Compound & Case & Functional & Remark & Coating thickness t (highest atom of the surface before coating to highest atom of the monolayer, H ignored) [angstrom] \\
\hline
bare Ag(111) & ordered monolayer of the amine C18H39N (R-NH2 → RNH2*, R = octadecyl), 5.56 molecules per nm², 2 per cell & rev-vdW-DF2 & this kind of calculation missed its lab check; not every molecule is bonded to the surface & 24.1 \\
bare (100)-oriented copper surface & ordered monolayer of the sulfonic acid C6H6O3S (R-SO3H → RSO3* + ½ H2, R = phenyl), grafting density 4.51 molecules/nm², 2 per simulation cell & rev-vdW-DF2 & this kind of calculation missed its lab check & 7.0 \\
bare (111)-oriented iridium surface & ordered monolayer of the thiol C12H10S (R-SH → RS* + ½ H2, R = biphenyl-4-yl), grafting density 5.24 molecules/nm², 2 per simulation cell & rev-vdW-DF2 & this kind of calculation missed its lab check & 10.5 \\
bare RuAl(110) & ordered monolayer of the sulfonic acid C12H26O3S (R-SO3H → RSO3* + ½ H2, R = dodecyl), 3.99 molecules per nm², 1 per cell & rev-vdW-DF2 & this kind of calculation missed its lab check; r2SCAN+rVV10's magnetism here may be an artefact & 14.2 \\
bare (111)-oriented aluminum surface & ordered monolayer of the phosphonic acid C6H7O3P (R-PO(OH)2 → RPO3H* + ½ H2, R = phenyl), grafting density 4.84 molecules/nm², 2 per simulation cell & rev-vdW-DF2 & this kind of calculation missed its lab check & 7.2 \\
bare monoclinic ZrO2(001) & ordered monolayer of the amine C6H7N (R-NH2 → RNH2*, R = phenyl), 2.48 molecules per nm², 2 per cell & rev-vdW-DF2 & this kind of calculation missed its lab check; includes a rearrangement of the surface & 4.3 \\
unmodified ZrN (100) surface & ordered monolayer of the thiol C18H38S (R-SH → RS* + ½ H2, R = octadecyl), grafting density 3.82 molecules/nm², 2 per simulation cell & rev-vdW-DF2 & this kind of calculation missed its lab check & 17.2 \\
bare Rh(111) & ordered monolayer of the alcohol C18H38O (R-OH → RO* + ½ H2, R = octadecyl), 5.36 molecules per nm², 1 per cell & rev-vdW-DF2 & this kind of calculation missed its lab check & 24.1 \\
adsorbate-free rutile-type TiO$_{2}$(110) & ordered monolayer of C6H6O (R-OH → RO* + H*, R = phenyl, H* on a surface anion), grafting density 2.61 molecules/nm², 1 per simulation cell & rev-vdW-DF2 & this kind of calculation missed its lab check; sensitive to the slab's thickness & 3.2 \\
bare (111)-oriented platinum surface & ordered monolayer of the alcohol C10H5F17O (R-OH → RO* + ½ H2, R = 1H,1H,2H,2H-perfluorodecyl), grafting density 2.5 molecules/nm², 1 per simulation cell & rev-vdW-DF2 & this kind of calculation missed its lab check & 10.8 \\
uncovered (10$\bar{1}$0) surface of hexagonal wurtzite-type ZnO & ordered monolayer of the carboxylic acid C9H18O2 (R-COOH → RCOO* + H*, R = octyl, H* on a surface anion), grafting density 2.98 molecules/nm², 1 per simulation cell & rev-vdW-DF2 & this kind of calculation missed its lab check & 7.8 \\
α-Al$_{2}$O$_{3}$ (surface orientation (0001), no adsorbates) & ordered monolayer of the phosphonic acid C7H9O3P (R-PO(OH)2 → RPO3H* + H*, R = benzyl, H* on a surface anion), grafting density 3.41 molecules/nm², 2 per simulation cell & rev-vdW-DF2 & this kind of calculation missed its lab check; protons moved, so the layer isn't quite the equation's product; includes a rearrangement of the surface & 7.1 \\
clean monoclinic HfO$_{2}$(001) & ordered monolayer of the carboxylic acid C7H5F9O2 (R-COOH → RCOO* + H*, R = 1H,1H,2H,2H-perfluorohexyl, H* on a surface anion), grafting density 1.9 molecules/nm², 1 per simulation cell & rev-vdW-DF2 & this kind of calculation missed its lab check; includes a rearrangement of the surface & 5.4 \\
unmodified AlN (10$\bar{1}$0) surface & ordered monolayer of the thiol C6H6S (R-SH → RS* + H*, R = phenyl, H* on a surface anion), grafting density 2.59 molecules/nm², 2 per simulation cell & rev-vdW-DF2 & this kind of calculation missed its lab check & 3.7 \\
bare NiAl(110) & ordered monolayer of the carboxylic acid C19H38O2 (R-COOH → RCOO* + ½ H2, R = octadecyl), 4.33 molecules per nm², 1 per cell & rev-vdW-DF2 & this kind of calculation missed its lab check & 20.1 \\
bare CoSi2(111), ending in a Si-Co-Si trilayer & ordered monolayer of the amine C6H7N (R-NH2 → RNH2*, R = phenyl), grafting density 3.28 molecules/nm², 2 per simulation cell & rev-vdW-DF2 & this kind of calculation missed its lab check; not every molecule is bonded to the surface & 5.2 \\
bare (110)-oriented molybdenum surface & ordered monolayer of the alcohol C10H5F17O (R-OH → RO* + ½ H2, R = 1H,1H,2H,2H-perfluorodecyl), grafting density 2.86 molecules/nm², 1 per simulation cell & rev-vdW-DF2 & this kind of calculation missed its lab check & 11.8 \\
bare tetragonal SrTiO3(001), SrO-ended & ordered monolayer of the amine C12H27N (R-NH2 → RNH2*, R = dodecyl), grafting density 3.3 molecules/nm², 1 per simulation cell & rev-vdW-DF2 & this kind of calculation missed its lab check & 10.8 \\
bare (0001)-oriented cobalt surface & ordered monolayer of the alcohol C12H26O (R-OH → RO* + ½ H2, R = dodecyl), grafting density 5.44 molecules/nm², 2 per simulation cell & rev-vdW-DF2 & this kind of calculation missed its lab check & 15.6 \\
adsorbate-free rutile-type GeO$_{2}$(110) & ordered monolayer of the sulfonic acid C8H18O3S (R-SO3H → RSO3* + H*, R = octyl, H* on a surface anion), grafting density 2.8 molecules/nm², 1 per simulation cell & rev-vdW-DF2 & this kind of calculation missed its lab check; sensitive to the slab's thickness & 7.1 \\
bare GaN(10-10) & ordered monolayer of the amine C18H39N (R-NH2 → RNH2*, R = octadecyl), 4.06 molecules per nm², 2 per cell & rev-vdW-DF2 & this kind of calculation missed its lab check; protons moved, so the layer isn't quite the equation's product & 17.7 \\
bare (111)-oriented gold surface & ordered monolayer of the phosphonic acid C6H6F9O3P (R-PO(OH)2 → RPO3H* + ½ H2, R = 1H,1H,2H,2H-perfluorohexyl), grafting density 2.75 molecules/nm², 1 per simulation cell & rev-vdW-DF2 & this kind of calculation missed its lab check; without the herringbone reconstruction & 9.2 \\
hydroxylated rutile SnO2(110), with 4.7 terminal OH and 4.7 bridging OH per nm² & ordered monolayer of the silanetriol C10H7F17O3Si (O-H* + R-Si(OH)3 → O-Si(OH)2R* + H2O, R = 1H,1H,2H,2H-perfluorodecyl), grafting density 2.33 molecules/nm², 1 per simulation cell & rev-vdW-DF2 & this kind of calculation missed its lab check; sensitive to the slab's thickness; the silanes aren't cross-linked & 10.2 \\
uncoated beta-Mo$_{2}$N(001) & ordered monolayer of the amine C18H39N (R-NH2 → RNH2*, R = octadecyl), grafting density 5.54 molecules/nm², 1 per simulation cell & rev-vdW-DF2 & this kind of calculation missed its lab check; r2SCAN+rVV10's magnetism here may be an artefact & 23.3 \\
bare hexagonal La2O3(0001) & ordered monolayer of the carboxylic acid C19H38O2 (R-COOH → RCOO* + H*, R = octadecyl, H* on a surface anion), 2.99 molecules per nm², 2 per cell & rev-vdW-DF2 & this kind of calculation missed its lab check; includes a rearrangement of the surface & 13.9 \\
bare TiN(100) & ordered monolayer of the carboxylic acid C13H23F3O2 (R-COOH → RCOO* + ½ H2, R = 12,12,12-trifluorododecyl), 3.74 molecules per nm², 1 per cell & rev-vdW-DF2 & this kind of calculation missed its lab check & 14.1 \\
bare θ-TaN(0001), ending in Ta & ordered monolayer of the phosphonic acid C10H6F17O3P (R-PO(OH)2 → RPO3H* + ½ H2, R = 1H,1H,2H,2H-perfluorodecyl), 3.84 molecules per nm², 2 per cell & rev-vdW-DF2 & this kind of calculation missed its lab check; a head's P has sunk onto the metal, so it's no plain phosphonate; a packing that reacted further is lower, so the layer may not last; a proton has passed between the heads, so the equation gives their average form & 15.6 \\
bare Ni(111) & ordered monolayer of the sulfonic acid C4H10O3S (R-SO3H → RSO3* + ½ H2, R = butyl), 3.85 molecules per nm², 1 per cell & rev-vdW-DF2 & this kind of calculation missed its lab check & 6.7 \\
4H-SiC(0001), with one OH on each top Si atom & ordered monolayer of the aminosilane C11H19NSi (O-H* + R-SiMe2(NMe2) → O-SiMe2R* + HNMe2, R = benzyl), grafting density 2.44 molecules/nm², 1 per simulation cell & rev-vdW-DF2 & this kind of calculation missed its lab check; on the hexagonally stacked one of this polytype's two terraces & 6.8 \\